Formula & Symmetry & Case & Functional & ΔE$_f$ [eV] & expt. \\
\hline
hcp Cu & #194 & V$_{\mathrm{Cu}}^{0}$, 36-atom cell, chemical potentials of the pure elements & EAM (force field) & 1.3 & Cu (Fm-3m): vacancy formation energy 1.17 eV (monovacancy, trapping model analysis, positron annihilation) \\
ordered AlP$_{0.2}$As$_{0.8}$ & #160 & P$_{\mathrm{i}}^{0}$, 30-atom cell, chemical potentials of the pure elements & GGA-PBE & 2.6 & - \\
Ga$_4$N$_2$PAs & #156 & V$_{\mathrm{N}}^{0}$ (site 2 of 2), 32-atom cell, chemical potentials of the pure elements & PET-MAD-S 1.6 (machine-learned potential) & 2.2 & - \\
Cu$_3$Al & #59 & V$_{\mathrm{Al}}^{0}$, Al-rich limit, 32-atom supercell & r²SCAN & 2.0 & - \\